Calculated properties

compound	system	theory	remark	E_B(Ge 3d5/2) (adsorbate-free surface E_vac = 0, calibrated to one experimental line) [eV]	binding energy offset of the germanium 3d5/2 photoemission peak from the substrate's own peak [eV]	initial-state contribution to the substrate-referenced germanium 3d5/2 binding-energy shift [eV]	Ge 3d5/2 XPS shift due to final-state effects, measured from the substrate's own peak [eV]
bare Ge(100) in the p(2×2) buckled-dimer reconstruction	surface Ge atom (bonded to 3 Ge, and to C of the adsorbate; 0.5 Å below the adsorbate-free surface's top heavy atom) beside intact adsorbed hexafluorobutadiene, adsorption density 0.78 nm⁻²	r2SCAN ΔSCF on r2SCAN+rVV10 geometries	its lab check passed, but had no case like this; a 3p hole stands in for the 3d one	34.14	0.34	0.23	0.11